Calculated properties

Q: What does transition-state theory on r²SCAN+rVV10 give for the reaction MoO2Cl2 → MoO2Cl2* (between the inhibitors) at a full inhibitor layer of butanal (bound by butanal → C4H7O* + ½ H2; 5.9 per nm²) on bare Mo(110) slab (1.54 nm² cell, gas at 10 Pa) (remark: not checked against measurements; from a constrained structure, not a true saddle; other bonds change too; the adsorbed precursor is ionized, so this holds only at about one per cell; the top may be a constrained point on the way into the layer; with estimated vibrations)?
A: The log10 of the net rate per site in s⁻¹, ignoring competing reactions (250 °C) is -6.5, the log10 of the net rate per site in s⁻¹, ignoring competing reactions (400 °C) is -5.3 and the log10 of the net rate per site in s⁻¹, ignoring competing reactions (550 °C) is -4.4.

Q: What does transition-state theory on r²SCAN+rVV10 give for the reaction O-[C4H12NSi]* + MoO2Cl2 → O-MoOCl2(O[C4H12NSi])* at a full inhibitor layer of bis(dimethylamino)dimethylsilane (bound by SiMe2(NMe2)2 + H* → SiC4H12N* + C2H7N; 2.1 per nm²) on a-SiO2 with an OH site density of 4.1 sites/nm² (1.45 nm² cell, gas at 10 Pa) (remark: not checked against measurements; one patch of a glass that a learned potential made; the product can fall back, so it assumes a further step that takes 1 s; the slab has a lower form; with estimated vibrations)?
A: The log10 of the net rate per site in s⁻¹, ignoring competing reactions (250 °C) is -11.5, the log10 of the net rate per site in s⁻¹, ignoring competing reactions (400 °C) is -11.1 and the log10 of the net rate per site in s⁻¹, ignoring competing reactions (550 °C) is -11.6.

Q: What does transition-state theory on optB88-vdW//r²SCAN+rVV10 give for the reaction RuO4 → RuO3* + O* at a full inhibitor layer of benzotriazole (bound by benzotriazole → C6H4N3* + ½ H2; 5.0 per nm²) on bare TiN(100) (1.78 nm² cell, gas at 10 Pa) (remark: not checked against measurements; from a constrained structure, not a true saddle; the adsorbed precursor is ionized, so this holds only at about one per cell; the final products' energy is unknown; the top may be a constrained point on the way into the layer; with estimated vibrations)?
A: The log10 of the net rate per site in s⁻¹, ignoring competing reactions (150 °C) is -29.2, the log10 of the net rate per site in s⁻¹, ignoring competing reactions (250 °C) is -23.5 and the log10 of the net rate per site in s⁻¹, ignoring competing reactions (350 °C) is -19.6.

Q: What does transition-state theory on r²SCAN+rVV10 give for the reaction [CHO2]* + HfCp(NMe2)3 → NMe2* + [CHO2]Hf(C5H5)(NMe2)2* (HfCp(NMe2)3 = (cyclopentadienyl)tris(dimethylamido)hafnium) at a full inhibitor layer of HCOOH (bound by HCOOH → CHO2* + ½ H2; 6.7 per nm²) on bare Cu(111) slab (1.48 nm² cell, gas at 10 Pa) (remark: not checked against measurements; a lower path may exist; a surface atom is drawn up, over an unknown barrier; an unconfirmed saddle; the product can fall back, so it assumes a further step that takes 1 s; with estimated vibrations)?
A: The log10 of the net rate per site in s⁻¹, ignoring competing reactions (150 °C) is -15.9, the log10 of the net rate per site in s⁻¹, ignoring competing reactions (250 °C) is -15.9 and the log10 of the net rate per site in s⁻¹, ignoring competing reactions (350 °C) is -15.8.

Task: estimate the transition-state theory on r²SCAN+rVV10 result for the reaction N-H* + Hf(NMe2)4 → N-Hf(NMe2)3* + HNMe2 (Hf(NMe2)4 = tetrakis(dimethylamido)hafnium) at a full inhibitor layer of acetylacetone (enol) (bound by Hacac + NH2* → C5H7O2* + NH3; 3.4 per nm²) on amorphous Si3N4, surface groups: 4.3 NH2/nm² + 4.3 NH/nm² (1.16 nm² cell, gas at 10 Pa) (remark: not checked against measurements; from a constrained structure, not a true saddle; its edge-sharing tetrahedra may be unusually reactive; one patch of a glass that a learned potential made; the final products' energy is unknown; the slab has a lower form; with estimated vibrations).
Answer: log10 of the net rate per site in s⁻¹, ignoring competing reactions (150 °C) -64.4, log10 of the net rate per site in s⁻¹, ignoring competing reactions (250 °C) -53.4 and log10 of the net rate per site in s⁻¹, ignoring competing reactions (350 °C) -45.9

Q: What does transition-state theory on r²SCAN+rVV10 give for the reaction HfCp(OMe)3 → C8H13HfO3* + H* (by C-H scission; HfCp(OMe)3 = (cyclopentadienyl)trimethoxohafnium) at a full inhibitor layer of (dimethylamino)trimethylsilane (bound by SiMe3(NMe2) → SiC5H14N* + ½ H2; 2.0 per nm²), less one molecule per cell, on bare W(110) slab (1.48 nm² cell, gas at 10 Pa) (remark: not checked against measurements; other bonds change too; with estimated vibrations)?
A: The log10 of the net rate per site in s⁻¹, ignoring competing reactions (150 °C) is 4.0, the log10 of the net rate per site in s⁻¹, ignoring competing reactions (250 °C) is 4.1 and the log10 of the net rate per site in s⁻¹, ignoring competing reactions (350 °C) is 4.1.

Q: What does transition-state theory on optB88-vdW//r²SCAN+rVV10 give for the reaction O-[C3H9Si]* + HfCl4 → O-HfCl3* + [C3H9Si]Cl at a full inhibitor layer of (dimethylamino)trimethylsilane (bound by SiMe3(NMe2) + H* → SiC3H9* + C2H7N; 3.9 per nm²), less one molecule per cell, on amorphous Ta2O5 with 4.7 OH per nm² (1.27 nm² cell, gas at 10 Pa) (remark: not checked against measurements; one patch of a glass that a learned potential made; the slab has a lower form; with estimated vibrations)?
A: The log10 of the net rate per site in s⁻¹, ignoring competing reactions (150 °C) is -14.9, the log10 of the net rate per site in s⁻¹, ignoring competing reactions (250 °C) is -12.1 and the log10 of the net rate per site in s⁻¹, ignoring competing reactions (350 °C) is -10.2.

Q: What does transition-state theory on optB88-vdW//r²SCAN+rVV10 give for the reaction O-H* + HfCl4 → O-HfCl3* + HCl at a full inhibitor layer of hexanethiol (bound by HexSH + OH* → C6H13S* + H2O; 4.2 per nm²), less one molecule per cell, on amorphous HfO2 with 6.7 OH per nm² (1.19 nm² cell, gas at 10 Pa) (remark: not checked against measurements; a higher saddle may lie on the way; an unconfirmed saddle; one patch of a glass that a learned potential made; the separated products may be too high; with estimated vibrations)?
A: The log10 of the net rate per site in s⁻¹, ignoring competing reactions (150 °C) is 4.1, the log10 of the net rate per site in s⁻¹, ignoring competing reactions (250 °C) is 4.1 and the log10 of the net rate per site in s⁻¹, ignoring competing reactions (350 °C) is 4.1.